orthorhombic O3 Sr2 Zn1 [Pnma]
functional: r2SCAN50
calculated band gap: 7.56 eV

Li2O [Fm-3m], +0.8% uniaxial strain along [110]
functional: PBEsol+D3
calculated band gap: 4.95 eV
measured: unstrained Li2O (Fm-3m): band gap = 8.0 eV (single crystal)

orthorhombic Co1 Ni1 Ru1 W1 [Pmmm], +3% biaxial strain in (001), no Poisson relaxation
functional: rev-vdW-DF2
calculated band gap: 0.00 eV

SrAgBi [I41md], at 4 GPa
functional: rVV10
calculated band gap: 0.00 eV